We ran SCAN+rVV10 on CdI2-type hafnium(IV) selenide (+0.5% axial strain in the [0001] direction) and found that its computed band gap is 0.73 eV. When unstrained HfSe2 (P-3m1) is measured, the band gap is 1.1 eV.
We ran DD-r2SCANH+SOC on ordered Mo0.5W0.5O2Cl2 [Pm, No. 6] and found that its computed band gap is 4.34 eV.
When RbK2LaCl6 [R3, No. 146] (uniaxially strained by +4.5% along [0001], zero transverse strain) is calculated with r2SCANh, the computed band gap is 6.63 eV.
We ran HSE12s on CaZrBi2 [R-3m, No. 166] and found that its computed band gap is 0.00 eV.
When SrF2 [P-62m] (on the lattice of BaF2) is calculated with DD-RSH-CAM+SOC, the computed band gap is 11.95 eV.
When AlB2P3 [P3m1, No. 156] (uniaxially strained by +1.5% along [0001], zero transverse strain) is calculated with PBEsol+D3(BJ), the computed band gap is 0.00 eV.
We ran HSE06 hybrid DFT on Pb4CdTe5 [I4/m, No. 87] and found that its computed band gap is 0.45 eV.
When TmBi2O4Br [P4/mmm, No. 123] (biaxial ε_∥ = -1.5%, (001) plane) is calculated with HISS (remark: doubtful: the run may have ended in a false, metastable or unconverged electronic or spin state), the computed band gap is 0.00 eV.